Computed values

* Pd3Te2 [#63]: DFT (r2SCAN) net magnetic moment μ 0.0 μB/atom